Simulation summary

We ran r²SCAN+rVV10 on InSbSSe2 (P3m1) (-0.5% uniaxial strain along [11-20]) and found that its absorption edge at α = 10 μm⁻¹ is 1.754 eV, its 589 nm reflectivity is 48.10 %, its RI at 589 nm is 4.611, its absorption index k at 589 nm is 2.014, its RI at 193 nm is 1.087 and its absorption index k at 193 nm is 1.627.